Computed values

crystal & case & functional & net charge of the adsorbed species by Bader analysis [e] & Δφ on adsorption [eV] & harmonic ν$_{max}$ of the adsorbate [cm⁻¹] \\
\hline
NH2 adsorbed on Rh(211) precovered with 5.6 Cl per nm² & 1.07 nm² cell & rev-vdW-DF2 & -0.15 & -0.16 & 3396 \\